Calculated properties

Calculations on AlGaP2 (P-4m2, no. 115) with HSE06+D3(BJ) (remark: doubtful: it includes the strain energy of another functional's geometry) yield an energy of mixing from AlP and GaP in the F-43m structure of 2.913 meV/atom.